Calculated properties

* BaSrSn2 (Amm2): r²SCAN shear modulus 20.3 GPa, elastic modulus 50.5 GPa, Poisson's coefficient ν 0.24, ρ<sub>calc</sub> 5.12 g cm⁻³, bulk modulus under hydrostatic loading 32.7 GPa, Ranganathan–Ostoja-Starzewski anisotropy index 0.39
* Nb3Zn3C (Fd-3m): r²SCAN DOS at E<sub>F</sub> 0.33 per eV per atom
* ZnInSb (Pnma): r2SCAN+rVV10 lightness (L*) 88, CIELAB red-green coordinate a* -2, colour coordinate b* -2, C*<sub>ab</sub> 3
* monoclinic Mg<sub>2</sub>Pd<sub>4</sub>Ag<sub>3</sub> (C2/m): r²SCAN electric field gradient (EFG) V<sub>zz</sub> at magnesium nuclei -0.46 ×10²¹ V/m², asymmetry parameter of the electric field gradient at Mg 0.88, magnitude of the Mg quadrupole coupling constant 2.20 MHz, highest pure quadrupole resonance frequency of magnesium 0.593 MHz
* triclinic VPS<sub>4</sub> (P-1): r2SCAN+rVV10 hole effective mass along a direction 19° from [01−1] 5.2 mₑ, m<sub>h</sub> at 2° to [100] 6.3 mₑ, hole effective mass along a direction 16° from [011] 8.6 mₑ
* tetragonal CuGa<sub>2</sub>Se<sub>4</sub> (I-42m): r²SCAN E<sub>f</sub> -0.55 eV/atom
* tetragonal SmNiSb<sub>2</sub> (P4/nmm): r²SCAN (ρλ)_max (worst transport axis) 39.5 ×10⁻¹⁶ Ω m²
* orthorhombic LaYNi<sub>2</sub>Si<sub>4</sub> (Amm2): r²SCAN (remark: metallic, and in good metals electrons carry most of the heat) bulk modulus divided by modulus of rigidity 1.68, longitudinal sound velocity 6.26 km s⁻¹, S-wave velocity V<sub>S</sub> 3.61 km s⁻¹, Debye sound velocity v<sub>D</sub> 4.00 km s⁻¹, Debye temp. 463 K, κ<sub>L</sub>,min 1.1 W/(m K)
* triclinic Li<sub>4</sub>RhO<sub>4</sub> (P-1): r²SCAN m<sub>e</sub>* (10° from [100]) 1.1 mₑ, effective electron mass at 18° to the [10−1] direction 2.8 mₑ, electron effective mass m* along a direction tilted 17° from the reciprocal axis b* 10 mₑ
* cubic LaPtAuIn (F-43m): r²SCAN orbital-resolved DOS at E<sub>F</sub> for La 5d (eV⁻¹ per La atom) 0.76, orbital-resolved DOS at E<sub>F</sub> for La 4f (eV⁻¹ per La atom) 0.075, orbital-resolved DOS at E<sub>F</sub> for Pt 5d (eV⁻¹ per Pt atom) 0.30, orbital-resolved DOS at E<sub>F</sub> for Au 5d (eV⁻¹ per Au atom) 0.10, orbital-resolved DOS at E<sub>F</sub> for In 5s (eV⁻¹ per In atom) 0.043, orbital-resolved DOS at E<sub>F</sub> for In 5p (eV⁻¹ per In atom) 0.83
* monoclinic Eu<sub>2</sub>Ta<sub>2</sub>O<sub>7</sub>Cl<sub>2</sub> (C2/m): r²SCAN hole effective mass along a direction 11° from [10−1] 2.2 mₑ, hole eff. mass (30° from ab-plane normal) 6.9 mₑ, b-axis hole effective mass 8.2 mₑ
* hexagonal Y<sub>6</sub>CoSb<sub>2</sub> (P-62m): r2SCAN+rVV10 ⟨q<sub>Bader</sub>⟩(Y) 1.23 e, ⟨q<sub>Bader</sub>⟩(Co) -3.02 e, ⟨q<sub>Bader</sub>⟩(Sb) -2.18 e
* tetragonal MoFe<sub>2</sub>ZnN (P4/mmm): r²SCAN E<sub>f</sub> -0.10 eV/atom
* tetragonal LaAg<sub>4</sub>Ga<sub>8</sub> (I4/mmm): r²SCAN volume per atom 18.5 Å3/atom
* Ba3BiO (Pm-3m): r2SCAN+rVV10 bare Drude plasma energy 3.44 eV, ħω of the lowest plasmon 1.56 eV, optical transparency window width ΔE above the plasmon 0.00 eV, solar energy absorption of an opaque layer 60 %, light transmittance τ<sub>v</sub> of a 10 nm layer 64 %, average interband ε₂ between 800 and 2500 nm 8.1
* orthorhombic Hf<sub>6</sub>FePt<sub>2</sub> (Amm2): r²SCAN bare Drude plasma energy 2.44 eV, smallest eigenvalue of the unscreened plasma frequency tensor 1.60 eV, ħω of the lowest plasmon 15.32 eV, Q<sub>LSP</sub> (−ε′/ε″) at 633 nm 0.03, solar energy absorption of an opaque layer 40 %, light transmittance τ<sub>v</sub> of a 10 nm layer 24 %
* Mg3Rh2Cu (Cmmm): r²SCAN interband ε<sub>2</sub> at 3 eV 9.1, interband ε<sub>2</sub> at 5 eV 4.9
* monoclinic BaCuP<sub>2</sub> (P2/m): r²SCAN volume per atom 23.5 Å3/atom
* hexagonal La<sub>3</sub>CoGaS<sub>7</sub> (P6<sub>3</sub>): r²SCAN ⟨q<sub>Bader</sub>⟩(La) 1.96 e, ⟨q<sub>Bader</sub>⟩(Co) 0.96 e, ⟨q<sub>Bader</sub>⟩(Ga) 1.31 e, ⟨q<sub>Bader</sub>⟩(S) -1.16 e
* AcAg2Ge2 (I4/mmm): r²SCAN DOS at E<sub>F</sub> 0.25 per eV per atom
* hexagonal Ca<sub>2</sub>IrGa<sub>3</sub> (P6<sub>3</sub>/mmc): r²SCAN plasma energy 3.66 eV, rms band velocity at the Fermi level 4.95 ×10⁵ m/s, ρ·λ 18.9 ×10⁻¹⁶ Ω m², smallest principal plasma frequency 3.39 eV, plasma frequency along the direction where it is highest 3.79 eV, resistivity–mean free path product along the best axis 17.8 ×10⁻¹⁶ Ω m²
* triclinic NaMnBr<sub>5</sub> (P-1): HSE theoretical VBM–CBM gap 0.48 eV
* rhombohedral In<sub>4</sub>B<sub>6</sub>O<sub>15</sub> (R3): r²SCAN E<sub>hull</sub> 100 meV per atom, atomisation energy per atom 5.81 eV/atom, ρ<sub>calc</sub> 3.85 g cm⁻³
* tetragonal Ba<sub>2</sub>Au<sub>4</sub>In<sub>3</sub>Sb (P-4m2): r²SCAN real part of the relative permittivity at 633 nm -9.8, optical dielectric constant (imaginary part, 633 nm) 18